## Ti2NbHfSi4 (Pmmm), at a pressure of 2 GPa
DFT (r2SCAN) results
density of electronic states g(E) within roughly 0.2 eV on either side of the Fermi level: 0.516 states/eV per atom

## corundum-type titanium sesquioxide, biaxial ε_∥ = +0.5%, (10-10) plane
DFT (r2SCAN) results
remark: doubtful
density of electronic states g(E) within roughly 0.2 eV on either side of the Fermi level: 0.368 states/eV per atom

## TaNbFe4In2 (R-3m), +2.4% biaxial strain in the (0001) plane
RPBE results
remark: doubtful
density of electronic states g(E) within roughly 0.2 eV on either side of the Fermi level: 0.203 states/eV per atom

## ordered TiSi0.5Ge0.5 (Pmmm), biaxial ε_∥ = -1.5%, (001) plane
DFT (LDA) results
density of electronic states g(E) within roughly 0.2 eV on either side of the Fermi level: 0.591 states/eV per atom
strain energy: 4.614 meV atom⁻¹
average in-plane normal stress (+ tensile, − compressive): -3.683 GPa

## Ca2Au2Pb (P4/mbm)
DFT (r2SCAN) results
density of electronic states g(E) within roughly 0.2 eV on either side of the Fermi level: 0.381 states/eV per atom

## Nb3W2Mo (P3m1), +1.6% uniaxial strain along [11-20]
revPBE results
density of electronic states g(E) within roughly 0.2 eV on either side of the Fermi level: 0.661 states/eV per atom

## trigonal GST-124
DFT (PBE) results
remark: doubtful
density of electronic states g(E) within roughly 0.2 eV on either side of the Fermi level: 0.310 states/eV per atom

## lanthanum diiodide, nanosheet
PBE+D3 results
density of electronic states g(E) within roughly 0.2 eV on either side of the Fermi level: 0.402 states/eV per atom

## rock-salt scandium monoarsenide
DFT (PBEsol) results
density of electronic states g(E) within roughly 0.2 eV on either side of the Fermi level: 0.138 states/eV per atom

## TiSnO2 (R-3m)
DFT (LDA) results
remark: doubtful
density of electronic states g(E) within roughly 0.2 eV on either side of the Fermi level: 0.496 states/eV per atom

## Ti3Hf2CN4 (R3m), biaxial ε_∥ = -1%, (0001) plane
DFT (PBE) results
density of electronic states g(E) within roughly 0.2 eV on either side of the Fermi level: 0.364 states/eV per atom
strain energy: 3.417 meV atom⁻¹
average in-plane normal stress (+ tensile, − compressive): -5.105 GPa

## CuAl (P-1), under uniaxial strain of -1% in the [001] direction
DFT (r2SCAN) results
density of electronic states g(E) within roughly 0.2 eV on either side of the Fermi level: 0.199 states/eV per atom
strain energy: 1.032 meV atom⁻¹
uniaxial tensile stress (negative in compression): -2.229 GPa

## VZrN2 (P-3m1), biaxial ε_∥ = -4.5%, (0001) plane
DFT (LDA) results
density of electronic states g(E) within roughly 0.2 eV on either side of the Fermi level: 0.543 states/eV per atom
average electron speed at the Fermi level: 3.841 10⁵ m/s

## Co6WTa (P-6m2), under uniaxial strain of +1.2% in the [11-20] direction
DFT (PBEsol) results
density of electronic states g(E) within roughly 0.2 eV on either side of the Fermi level: 0.958 states/eV per atom
strain energy: 1.889 meV atom⁻¹
uniaxial tensile stress (negative in compression): 4.521 GPa

## CoNiGeSi (Pm), +2.25% shear strain between [001] and [010]
DFT (PBE) results
density of electronic states g(E) within roughly 0.2 eV on either side of the Fermi level: 0.381 states/eV per atom

## SnTaS8 (P422)
DFT (PBE) results
density of electronic states g(E) within roughly 0.2 eV on either side of the Fermi level: 0.204 states/eV per atom

## InTaSe2 (P-6m2)
DFT (LDA) results
density of electronic states g(E) within roughly 0.2 eV on either side of the Fermi level: 0.386 states/eV per atom
average electron speed at the Fermi level: 4.444 10⁵ m/s

## ScZrGa2 (Pmmm), -1% biaxial strain in the (001) plane
DFT (PBEsol) results
density of electronic states g(E) within roughly 0.2 eV on either side of the Fermi level: 0.794 states/eV per atom
average electron speed at the Fermi level: 3.487 10⁵ m/s
strain energy: 1.635 meV atom⁻¹
average in-plane normal stress (+ tensile, − compressive): -1.393 GPa

## CuSiSb2 (P4/mmm), at a pressure of 6 GPa
DFT (PBEsol) results
density of electronic states g(E) within roughly 0.2 eV on either side of the Fermi level: 0.479 states/eV per atom

## MoCrO6 (P4/mmm)
DFT (r2SCAN) results
density of electronic states g(E) within roughly 0.2 eV on either side of the Fermi level: 0.413 states/eV per atom

## orthorhombic nickel monogermanide (Pnma), biaxial ε_∥ = +1%, (001) plane
DFT (PBE) results
density of electronic states g(E) within roughly 0.2 eV on either side of the Fermi level: 0.298 states/eV per atom
average in-plane normal stress (+ tensile, − compressive): 2.219 GPa

## Hg2Ag3Zr3 (Pmm2), at a pressure of 8 GPa
DFT (PBE) results
density of electronic states g(E) within roughly 0.2 eV on either side of the Fermi level: 0.602 states/eV per atom

## rutile iridium dioxide, under uniaxial strain of -1% in the [110] direction
r2SCAN+SOC results
density of electronic states g(E) within roughly 0.2 eV on either side of the Fermi level: 0.449 states/eV per atom
strain energy: 1.576 meV atom⁻¹
uniaxial tensile stress (negative in compression): -4.764 GPa

## Co3Rh3W2 (Amm2), under uniaxial strain of +1% in the [001] direction
DFT (PBEsol) results
density of electronic states g(E) within roughly 0.2 eV on either side of the Fermi level: 0.668 states/eV per atom
DOS spin polarization near E_F: -8.10 %
maximum local spin moment: 0.569 μ_B
uniaxial tensile stress (negative in compression): 3.908 GPa